| compound | space group | system | method | result |
|---|---|---|---|---|
| YPdZn | P31m | Ga_Zn, 1-in-9 replacement | GGA-PBEsol | DOS within ~0.4 eV of EF 0.643 states/eV per atom |
| YZrBi | I4/mmm | Pb_Bi, 1-in-10 replacement | GGA-PBEsol | DOS within ~0.4 eV of EF 0.935 states/eV per atom |
| Nb2Cu4AlGa | P4/mmm | - | r²SCAN | DOS within ~0.4 eV of EF 0.503 states/eV per atom; mixing energy relative to NbCu2Al and NbCu2Ga in the P4/mmm structure -1.387 meV atom⁻¹ |
| Nb3In | P4/mmm | - | optB88-vdW | DOS within ~0.4 eV of EF 0.692 states/eV per atom |
| Ti3Ta2NbRu6 | I4/mmm | V_Ti^× (site 1 of 2), 24-atom supercell | HSE03 | DOS within ~0.4 eV of EF 0.349 states/eV per atom |
| Ca2Pt3AlSi4 | C222 | Pd_Pt (4-fold site), 1-in-9 replacement | SG4 | DOS within ~0.4 eV of EF 0.352 states/eV per atom |
| Hf2Zr16Zn3N3 | P1 | near configuration | r²SCAN | DOS within ~0.4 eV of EF 0.755 states/eV per atom; pair association energy (negative favors association) -0.054 eV |
| ScCoSn4 | Fmmm | Zn_Co, 1-in-4 replacement | WC | DOS within ~0.4 eV of EF 0.590 states/eV per atom |
| Fe3IrSi4 | R3 | Ge_Si (next to 6 Fe, 1 Ir and 6 Si), 1-in-16 replacement | r2SCAN+rVV10 | DOS within ~0.4 eV of EF 0.463 states/eV per atom; spin polarization near the Fermi level -50.60 %; net spin magnetisation per cell 12.4 Bohr magnetons |
| TiMo5Al2 | R-3m | - | HSE | DOS within ~0.4 eV of EF 0.868 states/eV per atom |
| TaWMo2N4 | C2 | neutral N vacancy (next to 3 Mo, 1 Ta and 2 W), 24-atom cell | HSE | DOS within ~0.4 eV of EF 0.301 states/eV per atom |
| AuCu5 | P-62m | - | optB88-vdW | DOS within ~0.4 eV of EF 0.307 states/eV per atom |
| Co7NiSiGe3 | Pm | Ga_Ge (site 3 of 3), 1-in-6 replacement | LDA | DOS within ~0.4 eV of EF 1.109 states/eV per atom; spin polarization near the Fermi level -8.63 %; net spin magnetisation per cell 3.14 Bohr magnetons; largest atomic spin magnetic moment 0.310 Bohr magnetons |
| Pt5Pd7 | Cm | V_Pd^× (site 2 of 7), 36-atom supercell | r²SCAN | DOS within ~0.4 eV of EF 1.512 states/eV per atom |
| Sc15Mo3N16F2 | C2 | middle impurity pair | LDA | DOS within ~0.4 eV of EF 0.293 states/eV per atom |
| Ca4MgIn3 | R-3m | - | r²SCAN | DOS within ~0.4 eV of EF 0.460 states/eV per atom |